DFT results

With GGA-PBEsol, we obtain for randomly placed Co vacancies in Co2Si [Pnma] (3.1 per 100 lattice sites, or 5% of the Co sites, begun with parallel moments) a typical distance from Si to the nearest Si of 3.00 Å, a typical distance from Si to the nearest Co of 2.25 Å and a typical distance from Co to the nearest Co of 2.45 Å.